crystal & symmetry & system & method & remark & result \\
\hline
α-aluminum(III) oxide & - & O_i–Hf_Al center, charge +1, C1 symmetry, local vibrational mode: the highest of 2, mainly a stretch of O-O & PBEsol at r2SCAN's lattice & its lab check passed, but had no case like this & harmonic wavenumber 1055 cm-1 \\
α-gallium mononitride & - & H_i–Be_Ga center, charge 0, C3v symmetry, local vibrational mode: the 2nd highest of 5, shared by the defect's H and Be, 2-fold degenerate & PBEsol at r2SCAN's lattice & - & harmonic wavenumber 812 cm-1 \\
Q³ α-cristobalite SiO2(101) surface (4.9 SiOH nm⁻²) & - & band of the symmetric C-H stretch of CH2 bonded to two C (one mode per cell) at the reacting site after the step O-H* + Si(nPr)(OMe)3 → O-Si(nPr)(OMe)2* + MeOH, 1.6 nm² surface cell & DFT-PBEsol & such values missed their lab check in r2SCAN+rVV10; the product may have lower forms & harmonic wavenumber 2951 cm-1 \\
AlN(10-10) slab with a single H adsorbed on every top-layer N and a single NH2 on every top-layer Al & - & band of the antisymmetric deformation of CH3 bonded to Si (6 modes per cell) at the reacting site after the step N-H* + SiMe3(NMe2) → N-SiMe3* + HNMe2, 0.9 nm² surface cell & DFT-PBEsol & the product may have lower forms & harmonic wavenumber (intensity-weighted mean) 1381 cm-1 \\
MgO & Fm-3m & B on Mg's site next to interstitial H, charge +2, Cs symmetry, local vibrational mode: the highest of 7, mainly a stretch of O-H & PBEsol at r2SCAN's lattice & - & harmonic wavenumber 3330 cm-1 \\
gaseous RhFCl⁻ & - & triplet, anion of: chlorofluororhodium & ωB97X-D3(BJ) & - & harmonic wavenumber (mode 1 of 4 in ascending order) 98 cm-1; harmonic wavenumber (mode 2 of 4 in ascending order) 99 cm-1; harmonic wavenumber (mode 3 of 4 in ascending order) 303 cm-1; harmonic wavenumber (mode 4 of 4 in ascending order) 477 cm-1 \\
Si(100)-(2×1) surface made up of H–Si–Si–OH dimers with all OH groups on one side of the row & - & band of the bend of OH bonded to Si (mixed with the rock of CH3 bonded to N; one mode per cell) at the reacting site after the step O-H* + Hf(NEtMe)4 → O-Hf(NEtMe)3* + HNEtMe, 1.2 nm² surface cell & r2SCAN+rVV10 & the product may have lower forms & harmonic wavenumber 1091 cm-1; harmonic wavenumber with D in place of H 784 cm-1 \\
zinc-blende gallium monoarsenide & F-43m & H_i, charge -1, C3v symmetry, local vibrational mode: the 2nd highest of 2, a bend or wag of H across its bond to Ga, 2-fold degenerate & HSE06 at r2SCAN's lattice & - & harmonic wavenumber (64-site cell, one k-point) 785 cm-1 \\